Simulation summary

Calculations on H interstitial in the interfacial region of Al2O3 on In-terminated (001) InAs (0.1 Å into the amorphous Al2O3 from interface 2, the lower cation-terminated (001) face of InAs against Al2O3, bonded to 1 O at charge +1, bonded to 1 O at charge -1) with r²SCAN (remark: one site in one model; includes a wider rearrangement of the stack; the H stays a proton, with its electrons on the stack's own atoms; a charge may be bound only by the small cell; an unsure charge correction; the same calculation in HSE06 missed its lab check) yield an effective correlation energy U (charge 0) of 0.31 eV.
With PBEsol, we obtain for a P substitutional in Nb (#229) (remark: this method missed its lab check) an isotropic principal value of the elastic dipole (positive if it expands the crystal) of -7.9 eV.